DFT results

Crystal  Case  Theory  Remark  Quadrupole coupling constant of ⁶⁷Zn [MHz]  Spin density integrated over the atom's Voronoi cell [electrons]
ZnO  rhenium incorporated on the zinc sublattice, charge +2, spin 3/2, about Cs symmetry, nucleus: Zn with 4 O at 1.94 to 1.99 Å, 3.55 Å from the atom with the most spin, mean of 2 alike  PBEsol on HSE06 geometries  another electronic state than HSE06's  15.6  0.021